Computed values

We ran r²SCAN on the (021) surface of WPt2 [Cmcm] and found that its surface energy σ is 2.68 J m⁻².